First-principles data

We ran r²SCAN on an O atom (bonded to 1 In, 1 Ga and 2 Zn; 3.51 Å from the defect) at an O vacancy (charge +2; the missing O was bonded to 2 In and 1 Zn; nearest metals In at 2.1 Å, In at 2.4 Å, Zn at 2.7 Å, Ga at 3.1 Å and Zn at 3.4 Å) in a-InGaZnO (In:Ga:Zn = 2:1:2) (remark: such values missed their lab check; a learned potential made the glass) and found that its electric quadrupole coupling constant C_Q of the O-17 nucleus is -1.41 MHz and its EFG tensor asymmetry is 0.21.
When an O atom (bonded to 4 In; to 4 In and 1 Ga without the defect; 3.04 Å from the defect) at interstitial H (charge -1; as a hydroxyl; nearest metals Ga at 2.5 Å, Ga at 2.5 Å, In at 2.5 Å, In at 2.6 Å and In at 2.7 Å) in amorphous indium gallium oxide with an atomic In:Ga ratio of 3:1 is calculated with r²SCAN (remark: such values missed their lab check; a learned potential made the glass; metals trap two of the electrons, and in HSE06 such forms are almost never as stable as charge +1), the electric quadrupole coupling constant C_Q of the O-17 nucleus is 4.04 MHz and the EFG tensor asymmetry is 0.24.
When an O atom (bonded to 3 Ga; 3.12 Å from the defect) at an O vacancy (charge 0; the missing O was bonded to 3 Ga; nearest metals Ga at 1.5 Å, Ga at 1.6 Å, Ga at 2.2 Å, Ga at 3.5 Å and Ga at 3.9 Å) in amorphous In-Ga oxide (In:Ga = 1:5) is calculated with HSE06 on r2SCAN geometries (remark: such values missed their lab check; a learned potential made the glass), the electric quadrupole coupling constant C_Q of the O-17 nucleus is 4.67 MHz.
We ran HSE06 on r2SCAN geometries on an O atom (bonded to 3 In; 2.83 Å from the defect) at an O vacancy holding one H (charge +1; as H on metal; the missing O was bonded to 2 In, 1 Ga and 1 Zn; nearest metals Ga at 1.9 Å, In at 2.4 Å, In at 2.5 Å, Zn at 2.6 Å and In at 3.4 Å) in a-InGaZnO (In:Ga:Zn = 3:1:1) (remark: such values missed their lab check; a learned potential made the glass) and found that its electric quadrupole coupling constant C_Q of the O-17 nucleus is 5.93 MHz.
We ran LAK on r2SCAN geometries on an O atom (bonded to 2 Ga and 1 Zn; 3.10 Å from the defect) at an O vacancy holding two H (charge +2; as one H on metal and a hydroxyl; the missing O was bonded to 3 Ga; nearest metals Ga at 1.6 Å, Ga at 2.0 Å, Ga at 2.7 Å, Ga at 3.4 Å and Ga at 3.4 Å) in amorphous Ga-Zn oxide (Ga:Zn = 2:1) (remark: such values missed their lab check; a learned potential made the glass; includes a lasting rearrangement of the glass) and found that its electric quadrupole coupling constant C_Q of the O-17 nucleus is 5.25 MHz.
We ran HSE06 on r2SCAN geometries on an O atom (bonded to 4 Zn; to 3 Zn without the defect; 3.79 Å from the defect) at interstitial H (charge +1; as a hydroxyl; nearest metals Zn at 2.4 Å, Zn at 2.5 Å, Zn at 2.6 Å, In at 2.7 Å and Zn at 2.8 Å) in amorphous indium zinc oxide with an atomic In:Zn ratio of 1:3 (remark: such values missed their lab check; a learned potential made the glass; includes a lasting rearrangement of the glass) and found that its electric quadrupole coupling constant C_Q of the O-17 nucleus is 4.48 MHz.
We ran HSE06 on r2SCAN geometries on an O atom (bonded to 2 In and 2 Zn at 1.99 to 2.19 Å) in a-InGaZnO4 (low density, 4.75 g/cc) (quenched sample no. 6, free of defects) (remark: such values missed their lab check; a learned potential made the glass) and found that its electric quadrupole coupling constant C_Q of the O-17 nucleus is -2.23 MHz.
We ran r²SCAN on an O atom (neighbours Ga at 1.83 Å (which has 4 O), Zn at 2.11 Å (5 O), In at 2.18 Å (5 O), In at 2.32 Å (5 O); 3.04 Å from the defect) at an O vacancy holding one H (charge -1; as H on metal; the missing O was bonded to 2 In and 1 Zn; nearest metals In at 1.7 Å, In at 2.1 Å, Zn at 2.1 Å, In at 3.4 Å and In at 3.5 Å) in a-InGaZnO (In:Ga:Zn = 4:2:3) (remark: such values missed their lab check; a learned potential made the glass; metals trap two of the electrons, and in HSE06 such forms are almost never as stable as charge +1) and found that its electric quadrupole coupling constant C_Q of the O-17 nucleus is 3.27 MHz and its EFG tensor asymmetry is 0.47.
We ran r²SCAN on an O atom (neighbours In at 2.16 Å (which has 6 O), In at 2.19 Å (5 O), In at 2.21 Å (5 O), In at 2.41 Å (6 O); 1.77 Å from the defect) at an O vacancy (charge +2; the missing O was bonded to 3 In; nearest metals In at 1.7 Å, In at 2.3 Å, In at 2.4 Å, In at 3.1 Å and In at 3.3 Å) in amorphous In-Ga-Zn oxide (In:Ga:Zn = 10:1:1) (remark: such values missed their lab check; a learned potential made the glass; includes a lasting rearrangement of the glass) and found that its electric quadrupole coupling constant C_Q of the O-17 nucleus is 2.67 MHz and its EFG tensor asymmetry is 0.73.
When an O atom (bonded to 3 In; 2.67 Å from the defect) at interstitial H (charge -1; as H on metal; nearest metals In at 1.8 Å, In at 1.9 Å, Ga at 2.8 Å, In at 3.4 Å and Ga at 3.5 Å) in a-InGaZnO (In:Ga:Zn = 2:1:1) is calculated with HSE06 on r2SCAN geometries (remark: such values missed their lab check; a learned potential made the glass; usually not the lowest form at this charge), the electric quadrupole coupling constant C_Q of the O-17 nucleus is 4.96 MHz.
We ran r²SCAN on an O atom (bonded to 3 In and 1 Zn; 2.40 Å from the defect) at interstitial H (charge -1; as H on metal; nearest metals Zn at 1.6 Å, Zn at 1.7 Å, In at 2.7 Å, In at 3.4 Å and Ga at 3.6 Å) in a-InGaZnO (In:Ga:Zn = 5:1:6) (remark: such values missed their lab check; a learned potential made the glass; usually not the lowest form at this charge; includes a lasting rearrangement of the glass) and found that its electric quadrupole coupling constant C_Q of the O-17 nucleus is 2.68 MHz and its EFG tensor asymmetry is 0.53.
We ran LAK on r2SCAN geometries on an O atom (bonded to 2 Ga and 1 Zn at 1.83 to 1.94 Å) (the higher in coupling of 2 such) in a-InGaZnO (In:Ga:Zn = 3:1:2) (quenched sample no. 4, free of defects) (remark: such values missed their lab check; a learned potential made the glass) and found that its electric quadrupole coupling constant C_Q of the O-17 nucleus is 5.24 MHz.